α-cristobalite SiO2(101) slab terminated by 4.9 single Si–OH groups per nm² of surface, etch step (*O)SiF3 + SF4(g) → *OSF3 + SiF4(g) (SF4 breaking the last Si-O back bond; once the site has reacted with 2 HF), 1.63 nm² cell by HSE06-D3(BJ)//r2SCAN+rVV10 (remark: not checked against measurements; a better way to the gas may need less) => desorption energy of the gaseous product 0.23 eV
amorphous InGaZnO4 cooled from the melt at 3 K/ps, O atom (bonded to 1 In, 1 Ga and 1 Zn at 1.83 to 2.10 Å), defect-free, quenched sample 8 by HSE06 on r2SCAN geometries (remark: such values missed their lab check; a learned potential made the glass) => quadrupole coupling C_Q of ¹⁷O 5.72 MHz
Cl_O defect in a-In-Zn-O (In/Zn = 1/5), at an O site originally bonded to Zn at 1.96 Å, Zn at 1.98 Å, Zn at 2.00 Å, In at 2.23 Å by HSE (remark: a learned potential made the glass; not checked against measurements; one site in one model) => reaction energy of filling the O vacancy (negative if favourable) (from ½Cl2, charge 0 when empty and +1 when filled, Fermi level at the conduction band minimum) -2.09 eV, reaction energy of filling the O vacancy (negative if favourable) (from ½Cl2, charge +2 when empty and +1 when filled, Fermi level at the conduction band minimum) -2.28 eV
gallium nitride (P63mc), wurtzite structure, in shear on (0001) along [2-1-10], other stresses relaxed by r²SCAN => volume change (at 21% shear strain) -1.0 %, volume change (at 24.5% shear strain) -1.4 %, volume change (at 28% shear strain) -1.9 %, volume change (at 31.5% shear strain) -2.6 %, volume change (at 35% shear strain) -3.4 %
Mo-substituted orthorhombic Pca2_1 ZrO2 (Mo on 6.25% of cation sites) compensated by vacancies on 3.12% of cation sites, stress-free, one quasi-random Zr29Mo2O64 cell, single domain, axis 1 the long one and 3 along the polarization as counted from fluorite by r2SCAN+rVV10 => clamped-ion piezoelectric constant e33 0.60 C/m², internal-strain part of the piezoelectric constant e33 -2.61 C/m², clamped-ion elastic constant C33 414 GPa
4H-silicon carbide, copper interstitial (Cu_i) by r²SCAN => Bader charge of the Cu atom (defect charge +1) 0.33 e
the reaction SiClI* → SiCl* + I* on Si-terminated tetragonal WSi2(112) by harmonic transition-state theory on optB88-vdW//rev-vdW-DF2 (remark: the same calculation in rev-vdW-DF2 missed its lab check on barriers; the saddle is mainly another motion than the bond's breaking) => log10 of the forward rate constant in s⁻¹ (200 °C) 11.4, log10 of the forward rate constant in s⁻¹ (300 °C) 11.6, log10 of the forward rate constant in s⁻¹ (400 °C) 11.7, log10 of the backward rate constant in s⁻¹ (300 °C, per site at unit coverages) 9.2
Ga vacancy near the interface of Al2O3 on GaN(0001), 0.8 Å into the GaN from interface 1, the Ga face, (0001), of GaN against Al2O3, at a site bonded to 3 N + 1 O by HSE (remark: one site in one model; includes a wider rearrangement of the stack; not converged with the cell's size; this method missed its lab check) => effective correlation energy U (charge -2) 0.51 eV
Cu(111): AlH2(N(CH3)3)* -> AlH(N(CH3)3)* + H* by harmonic transition-state theory on RPBE//rev-vdW-DF2 => log10 of the forward rate constant in s⁻¹ (200 °C) 12.6, log10 of the forward rate constant in s⁻¹ (300 °C) 12.7, log10 of the forward rate constant in s⁻¹ (400 °C) 12.8, log10 of the backward rate constant in s⁻¹ (300 °C, per site at unit coverages) 11.9
gas-phase dissociative electron attachment e⁻ + Ta(O)Me → TaO⁻ + CH3 by r2SCAN-D4//ωB97X-D3(BJ) (remark: not checked against measurements) => thermochemical threshold energy at 0 K 1.85 eV
a-SiOCN containing 11 at.% H (Si40O40N18C10H14 cell), one Ar atom, at one cell's bottleneck, in a ring of 11 Si, 2 C, 2 N and 7 O atoms, centred 2.28 Å from the nearest atom of the undisturbed glass, closest contact Ar to H 2.42 Å, at the transition state by r2SCAN+rVV10 (remark: the glass is a bond-switching model) => Bader charge of Ar 0.00 e, largest displacement of an atom of the glass 0.20 Å, strain energy of the glass 0.10 eV
tungstenite (tungsten disulfide) (P63/mmc), carbon on the tungsten site (C_W), with the pure elements as reservoirs by rev-vdW-DF2 with HSE06 band edges (remark: not checked against measurements) => formation energy with Fermi level in mid gap 7.49 eV, most stable charge with Fermi level in mid gap -1 e
wurtzite AlN with 25% Mg and 12.5% Ta on the cation sublattice, (0001) film at -2% biaxial strain, one quasi-random Al30Mg12Ta6N48 cell by r2SCAN+rVV10 => effective coordination number of Al 3.9, mean bond length of Al 1.882 Å, effective coordination number of Ta 3.9, mean bond length of Ta 1.937 Å, effective coordination number of Mg 3.9, mean bond length of Mg 2.024 Å
O vacancy near the interface between amorphous Al2O3 and bixbyite In2O3(001), Al2O3 on top, 4.8 Å into the bixbyite In2O3 from interface 2, total charge +1, reaction: H in the O vacancy → the vacancy + H on a nearby anion by HISS + transition-state theory with a kT/h prefactor (remark: one path at one site in one model; not checked against measurements) => log10 of the zero-point-corrected forward rate per second (at 125 °C) -7.6, log10 of the zero-point-corrected forward rate per second (at 400 °C) 1.0, log10 of the zero-point-corrected reverse rate per second (at 125 °C) 2.0, log10 of the zero-point-corrected reverse rate per second (at 400 °C) 6.7
single Pd atom on free-standing graphene with a single C vacancy (biaxial tension, 4%) by HSE06+rVV10 on r2SCAN+rVV10 geometries (remark: the same calculation in r2SCAN+rVV10 missed its lab check; the saddle is unconfirmed) => energy relative to the free atom (at the transition state for passing through) -4.22 eV, energy relative to an adatom on the pristine sheet (at the transition state for passing through) -2.78 eV
gaseous FeO(OH)2, name: dihydroxooxoiron by B2GP-PLYP-D3(BJ)//ωB97X-D3(BJ) (remark: not checked against measurements; the double hybrid and the other functionals disagree; spin-contaminated) => adiabatic electron affinity 3.65 eV
CoCp2 adsorbed on bare Mo(110), coverage 0.89 per nm², intact by rev-vdW-DF2 (remark: partly dissociated, with a bond stretched by over 18%) => shortest bond from adsorbate Co to surface Mo 2.53 Å
silicon, cobalt on a lattice site (Co_Si), charge -1 by r²SCAN (remark: rough, as its electronic state depends on the k-points; its structure depends on the supercell's size) => on-site force constant of Co (softest direction) 12.1 eV/Å², on-site force constant of Co (intermediate direction) 12.8 eV/Å², on-site force constant of Co (stiffest direction) 19.6 eV/Å²
gas-phase dissociative electron attachment e⁻ + HfMeCl → HfCl⁻ + CH3 by ωB97M-V//ωB97X-D3(BJ) (remark: not checked against measurements) => thermochemical threshold energy at 0 K 2.75 eV
[010]-tilt symmetric (107) grain boundary in MoSi2 (C11b structure) by LAK + Landauer transport (remark: the same calculation in r2SCAN missed its lab check on pure metals' clean boundaries; sensitive to the cell, as the crystal has few channels) => specific resistance 11.8 fΩ m², mean electron reflection probability 57.6 %, Landauer conductance per area 0.04874 ×10¹⁵ S/m²
Cu in place of one Si atom 2.7 Å below the Si-terminated IrSi(011) surface, axes b < a < c by rev-vdW-DF2 (remark: this method missed its lab check on pure metals) => substitution energy (Cu taken from solid Cu, Si returned to solid Si) 2.71 eV, segregation energy (from the like site 4.5 Å deep, negative if this site is favored) 0.17 eV
2H-tungsten diselenide (P63/mmc), gallium on the tungsten site (Ga_W) by r2SCAN+rVV10 => Bader charge of the Ga atom (defect charge 0) 1.07 e, Bader charge of the Ga atom (defect charge -2) 1.10 e, Bader charge of the Ga atom (defect charge -3) 1.10 e
amorphous oxide of In and Zn in the atomic ratio 1:1, In atom (bonded to 5 O; 3.92 Å from the defect) at an O vacancy holding one H (charge -1; as H on metal; the missing O was bonded to 2 In and 1 Zn; nearest metals In at 1.6 Å, In at 1.8 Å, Zn at 2.3 Å, In at 3.2 Å and In at 3.3 Å) by HSE06 on r2SCAN geometries (remark: such values missed their lab check, which had only other elements; a learned potential made the glass; the structure isn't a minimum in HSE06; it may ionize in a larger cell; metals trap two of the electrons, and in HSE06 such forms are almost never as stable as charge +1) => quadrupole coupling C_Q of ¹¹⁵In -214 MHz
HF + GeHF(GeH3)2 → GeHF2(GeH3) + GeH4 (in water), undissociated molecules at 1 mol/L in pure water, no explicit solvent by ωB97M-V/C-PCM//B3LYP-D4 (remark: checked against only a few measurements) => Gibbs energy of reaction at 25 °C -38.4 kJ/mol
the gas-phase reaction Al(CH3)ClF → AlClF + CH3 by a collision-limit estimate on r2SCAN-D4//PBE0-D3(BJ) with Lindemann falloff (remark: not checked against measurements) => log10 of an upper bound on the rate constant in s⁻¹ (300 °C, in 100 Pa of N2) -12.5
regular In–O bond near the a-SiO2/a-InGaZnO4 interface (model 2), 0.4 Å into the amorphous SiO2 from interface 1, total charge 0, reaction: In-O + H2O → In-OH + H-O by HSE (remark: one path at one site in one model; the bonds that change differ from those named; an end point may not be fully relaxed; may include a change elsewhere in the stack; the start differs between HSE06 and r2SCAN; not checked against measurements) => forward barrier 2.28 eV, reaction energy (final less initial state) 2.08 eV
dissociation of gas-phase GeF4(PH3) on electron capture into neutral F and a loose fragment complex of overall formula GeF3(PH3)⁻ by r2SCAN-D4//ωB97X-D3(BJ) (remark: not checked against measurements) => thermochemical threshold energy at 0 K 1.49 eV
bcc W(110)/W(110) interface with 15.8 × 10¹⁴ O atoms/cm² between the two sides, listed from the bottom up, close-packed rows parallel by PBEsol with spin–orbit coupling + Landauer transport (remark: the same calculation in r2SCAN missed its lab check on sharp joins of pure metals; an idealized interface) => specific resistance 5.14 fΩ m², mean electron reflection probability 79.3 %, Landauer conductance per area 0.1544 ×10¹⁵ S/m²
gas-phase ion-pair formation e⁻ + InMe(SMe) → In(SMe)⁺ + CH3⁻ + e⁻ by B2GP-PLYP-D3(BJ)//ωB97X-D3(BJ) (remark: not checked against measurements) => thermochemical threshold energy at 0 K 8.64 eV
BaRu4Sb12 (Im-3), r2SCAN structure by r2SCAN + Boltzmann transport with a constant relaxation time (remark: this method missed its lab check on Hall coefficients for a constant mean free path; the mean Hall coefficient's sign depends on the scattering that is assumed) => ordinary weak-field Hall coefficient at 295 K (negative if electron-like) -2.01 ×10⁻¹⁰ m³/C
H_S in free-standing monolayer 1T-SnS2 by r2SCAN+rVV10 with spin–orbit coupling (remark: such values missed their lab check) => transition level above valence band (+1/0) 1.48 eV, transition level below conduction band (+1/0) 0.48 eV, transition level relative to the vacuum level (+1/0) -5.64 eV, transition level above valence band (0/-1) 2.00 eV, transition level below conduction band (0/-1) -0.04 eV, transition level relative to the vacuum level (0/-1) -5.11 eV
an isolated pair of neutral Be and Na atoms, lowest electronic state found by scalar-relativistic r2SCAN => highest occupied orbital energy (1.2 Å apart) -3.52 eV, highest occupied orbital energy (1.3 Å apart) -3.45 eV, highest occupied orbital energy (1.4 Å apart) -3.33 eV, highest occupied orbital energy (1.5 Å apart) -3.19 eV, highest occupied orbital energy (1.6 Å apart) -3.04 eV, highest occupied orbital energy (1.8 Å apart) -2.76 eV